Simulation summary

Q: What does r2SCAN on r2SCAN+rVV10 geometries give for a vacuum-separated Hf₀.₅Zr₀.₅O₂ (001) slab containing 6 cation layers and constructed from the monoclinic structure (space group P21/c) (alternately stacked hafnium and zirconium planes, uncoated) (remark: not checked against measurements)?
A: The γ_surf (mean of both faces) is 1.67 J/m2, the total energy relative to the bulk m-phase (P21/c) is 462.4 meV per cation, the total energy of the corresponding bulk phase relative to the bulk m-phase (P21/c) is 0.3 meV per cation and the abs. face-to-face vacuum-level offset is 0.10 eV.

Task: estimate the PBEsol on r2SCAN+rVV10 geometries result for a free-standing (111) slab of cubic (Fm-3m) ZrO₂ with 5 cation layers (at +1.5% biaxial strain, bare, held to its symmetry) (remark: not checked against measurements; keeps its phase only while its symmetry is held).
Answer: γ_surf (mean of both faces, relative to the equally strained crystal) 1.15 J/m2, energy relative to the unstrained bulk monoclinic (P21/c) phase 490.6 meV per cation and abs. face-to-face vacuum-level offset 0.00 eV

Task: estimate the LDA on r2SCAN+rVV10 geometries result for a free-standing (101) film of 5 cation layers cut from tetragonal (P42/nmc) HfO2 (indexed on a 3.6 × 3.6 × 5.2 Å cell, with 2 × (O replaced by 2 F) on each face per 45 Å² cell) (remark: not checked against measurements; it may have no barrier to the lower form; only metastable).
Answer: γ_surf (mean of both faces, relative to the crystal and free HF and H2O at 0 K) -0.10 J/m2, energy with respect to the bulk monoclinic (P21/c) phase and isolated HF and H₂O molecules at 0 K 85.6 meV per cation, formation energy of the F-substituted slab from the clean slab and HF with loss of H₂O, per O replaced by 2 F (negative if favourable) -2.206 eV and abs. face-to-face vacuum-level offset 0.02 eV